Computed values

interstitial Au in amorphous Ti37Al27C36, initially placed in the largest voids and relaxed, averaged over sites; PBEsol on r2SCAN geometries (remark: not checked against measurements; a learned potential made the glass; an estimate, as the glass settled further at some sites); heat of solution relative to bulk Au -0.44 eV
amorphous In-Ga-O with In:Ga = 1:2, O atom (bonded to 2 In and 2 Ga at 1.96 to 2.26 Å), quenched, defect-free, sample ID 3; r²SCAN (remark: such values missed their lab check; a learned potential made the glass); electric quadrupole coupling constant C_Q of the O-17 nucleus 3.97 MHz; electric-field-gradient (EFG) asymmetry η 0.72